Task: estimate the r²SCAN result for the H(i) defect in MnP-type iridium monosilicide.
Answer: binding energy of one added H atom -0.58 eV, volume that one added H atom takes up 4.8 Å³ and change of the cell's net moment with one H atom added 0.00 μB

Q: What does r²SCAN give for the H(i) defect in titanium vanadium nitride Ti4VN5 (C2/m)?
A: The binding energy of one added H atom is -2.43 eV, the volume that one added H atom takes up is 4.1 Å³ and the change of the cell's net moment with one H atom added is 0.06 μB.

Task: estimate the r2SCAN+rVV10 result for the H(i) defect in magnesium titanium platinum antimonide MgTiPt2Sb2 (I-42d).
Answer: binding energy of one added H atom -1.33 eV, volume that one added H atom takes up 2.6 Å³ and change of the cell's net moment with one H atom added 0.00 μB

Q: What does r²SCAN give for the H(i) defect in magnesium gallium nitride MgGa2N2 (P63/mmc)?
A: The binding energy of one added H atom is -1.78 eV, the volume that one added H atom takes up is 1.5 Å³ and the change of the cell's net moment with one H atom added is 1 μB.